First-principles data

GeSiO4 (space group P21), neutral F interstitial, 24-atom cell; PBEsol+D3(BJ); total spin magnetic moment of the cell: 1 μ_B; largest atomic spin magnetic moment: 0.601 μ_B
SnGe2Si3N8 (space group Pm), In on the Si site (site 3 of 3), 11.1% In doping; B3LYP (remark: doubtful); total spin magnetic moment of the cell: 1 μ_B
Al2TeSe (space group R3m), neutral Li interstitial, 28-atom cell; PBE+D3(BJ) (remark: doubtful: the moment doesn't fit the electron count, so bands are partly filled on this k-mesh); total spin magnetic moment of the cell: 0.778 μ_B; largest atomic spin magnetic moment: 0.013 μ_B
HfNF (space group F-43m), Y on the Hf site, 1-in-16 replacement; r2SCAN; total spin magnetic moment of the cell: 1 μ_B; largest atomic spin magnetic moment: 0.112 μ_B
TaNbN2 (space group Imm2), Ti on the Ta site, 1-in-9 replacement; PBE (remark: doubtful); total spin magnetic moment of the cell: 0.357 μ_B; largest atomic spin magnetic moment: 0.027 μ_B
Cd3Al2SnO8 (space group Cm), neutral Al-site vacancy (site 2 of 2), simulation box of 28 atoms; PBEsol; total spin magnetic moment of the cell: 3 μ_B; largest atomic spin magnetic moment: 0.448 μ_B
alpha-LiH2N, C on the N site, 12.5% C doping; PBEsol; total spin magnetic moment of the cell: 1 μ_B
Y2ScAlO6 (space group P-6m2), neutral H interstitial, simulation box of 30 atoms; LDA; total spin magnetic moment of the cell: 1 μ_B; largest atomic spin magnetic moment: 0.438 μ_B
YNbO4 (space group P2/c), neutral H interstitial, simulation box of 24 atoms; PBEsol; total spin magnetic moment of the cell: 0.994 μ_B; largest atomic spin magnetic moment: 0.501 μ_B
Li3Sb (space group Fm-3m), neutral Sb-site vacancy, simulation box of 32 atoms; PBEsol (remark: doubtful: the moment doesn't fit the electron count, so bands are partly filled on this k-mesh); total spin magnetic moment of the cell: 0.851 μ_B; largest atomic spin magnetic moment: 0.007 μ_B
rock-salt SrO (space group Fm-3m), neutral Sr self-interstitial, simulation box of 32 atoms; PBE (remark: doubtful); total spin magnetic moment of the cell: 0.448 μ_B; largest atomic spin magnetic moment: 0.018 μ_B
AlB2P3 (space group P3m1), Pb on the Al site, 1-in-4 replacement; PBE+D3 (remark: doubtful); total spin magnetic moment of the cell: 0.005 μ_B; largest atomic spin magnetic moment: 0.000 μ_B